thermal ALD of RuAl on Al-terminated RuAl(100) from Ru(EtCp)2, then Al(N(CH3)2)3, then H2, doses: 10 Pa for 2 s then 100 Pa for 10 s then 100 Pa for 10 s, with 5 s purges / a mean-field microkinetic model on rev-vdW-DF2 (worse than guessing on published processes) (remark: this model missed its lab check; depends on steps whose barriers are unknown; the model has no sink for the precursor's carbon, so any that stays limits growth; the cycles deposit an excess of the co-reactant's metal, with solid C favoured) / net Al GPC at 400 °C: 220 atoms/nm²
thermally activated (plasma-free) ALD of Ni₂Al₃ on Ni₂Al₃(10-11) with Al termination, exposures in the order Ni(PF₃)₄, AlCl₃, H₂, doses: 10 Pa for 2 s then 100 Pa for 10 s then 100 Pa for 10 s, with 5 s purges / a mean-field microkinetic model on rev-vdW-DF2 (worse than guessing on published processes) (remark: this model missed its lab check; no growth of Ni2Al3; that may be false, as this functional puts deposition too far uphill) / net Al GPC at 100 °C: 0.00 atoms/nm² / net Ni GPC at 100 °C: 0.00 atoms/nm² / net Al GPC at 200 °C: -0.0059 atoms/nm² / net Ni GPC at 200 °C: 0.00 atoms/nm² / net Al GPC at 300 °C: -0.015 atoms/nm² / net Ni GPC at 300 °C: -0.0098 atoms/nm²
thermal ALD of NiAl on Al/Ni-terminated NiAl(110) from Ni(iPr-amd)2, then Al(N(CH3)2)3, then H2, doses: 10 Pa for 2 s then 100 Pa for 10 s then 100 Pa for 10 s, with 5 s purges, iPr-amd: N,N'-diisopropylacetamidinate / a mean-field microkinetic model on r2SCAN+rVV10//rev-vdW-DF2 (worse than guessing on published processes) (remark: this model missed its lab check; the precursor already loosens a ligand as it lands; the model has no sink for the precursor's carbon, so any that stays limits growth; self-limited growth) / net Al GPC at 400 °C: 2.8 atoms/nm² / net Ni GPC at 400 °C: 2.8 atoms/nm²
thermal ALD of CuAl on Al/Cu-terminated η2-CuAl(001) (axes b < c < a) from [CuCl]3, then Al(CH3)2Cl, then H2, doses: 10 Pa for 2 s then 100 Pa for 10 s then 100 Pa for 10 s, with 5 s purges / a mean-field microkinetic model on optB88-vdW//rev-vdW-DF2 (worse than guessing on published processes) (remark: this model missed its lab check; growth may be false or begin too cold, as the functionals may put it too far downhill; growth from the precursor alone may be false; saturation is unsure, as dense layers rebuild the surface; self-limited growth, off the film's composition, with solid C favoured; the amount may depend on the film's assumed reach) / net Al GPC at 400 °C: 16 atoms/nm² / net Cu GPC at 400 °C: 28 atoms/nm²
thermal ALD of CuAl2 on Al/Cu-terminated θ-CuAl2(101) from Cu(acac)2, then AlI3, then H2, doses: 10 Pa for 2 s then 100 Pa for 10 s then 100 Pa for 10 s, with 5 s purges, acac: acetylacetonate / a mean-field microkinetic model on r2SCAN+rVV10//rev-vdW-DF2 (worse than guessing on published processes) (remark: this model missed its lab check; growth from the precursor alone may be false; the precursor already loosens a ligand as it lands; the model has no sink for the precursor's carbon, so any that stays limits growth; saturation is unsure, as dense layers rebuild the surface; no growth of CuAl2, with solid C favoured; that may be false, as this functional puts deposition too far uphill; not yet steady) / net Al GPC at 200 °C: -0.0070 atoms/nm² / net Cu GPC at 200 °C: 0.012 atoms/nm²